GeSi4C5 (R3m) / PET-OMat-S+D3(BJ) (machine-learned potential) / bulk modulus 211 GPa
Ca2LaInN (P4/mmm, No. 123) / PBEsol / bulk modulus 58 GPa
Ba2SnSbO6 (Fm-3m) / PBEsol / bulk modulus 144 GPa
Fr2Rb2Ag4TeSe3 (Cm) / PET-MAD-S 1.6+D3(BJ) (machine-learned potential) / bulk modulus 28 GPa
AuAgCu (I4mm) / EAM (force field) / bulk modulus 132 GPa
BaTaN2 (R-3m) / optB88-vdW / bulk modulus 163 GPa
Sr2EuCaMg2 (I4/mmm) / MACE-MPA-0 (machine-learned potential) (remark: not the ground state) / bulk modulus 16 GPa
Mn5Fe (P-62m, No. 189) / PBEsol / bulk modulus 314 GPa
Ba2RuRhSn2 (P-4m2) / PBEsol / bulk modulus 39 GPa
InAl6P6As (R3m) / revPBE0 / bulk modulus 83 GPa
Sr3Sc2O5Te (P4/mmm, No. 123) / N12 / bulk modulus 85 GPa
Cr (Im-3m) / PET-OMAD-S (machine-learned potential) / bulk modulus 247 GPa; vs observed: bulk modulus 160 GPa (298 K)
Ba2CrO4 (I4/mmm, No. 139) / PBEsol / bulk modulus 115 GPa
ordered Ir3Si0.5Ge0.5 (I-42m, No. 121) / HSE06 / bulk modulus 333 GPa
Ti2In (P6_3/mmc, No. 194) / PBEsol / bulk modulus 116 GPa
Rb2CaMgSb2 (P-4m2, No. 115) / PBEsol / bulk modulus 21 GPa
LiFeZrSnO6 (R3, No. 146) / rigid-ion Morse (force field) (remark: not the ground state) / bulk modulus 158 GPa
CoPt (P4/nmm, No. 129) / PBEsol / bulk modulus 259 GPa
ordered ZrSi0.75Ge1.25 (Cm, No. 8) / PET-MAD-S 1.6 (machine-learned potential) / bulk modulus 106 GPa
La2PtAu (P4/mmm, No. 123) / PBEsol / bulk modulus 85 GPa
LaYCu2O4 (P-6m2), 2 + 2 superlattice / PBEsol / bulk modulus 118 GPa
Sc4CuPd3 (P4/mmm, No. 123) / PBEsol / bulk modulus 117 GPa
La2PSe (R-3m, No. 166) / PBEsol / bulk modulus 78 GPa
Y3PdZn2 (P4/mmm) / PET-OMat-S (machine-learned potential) / bulk modulus 66 GPa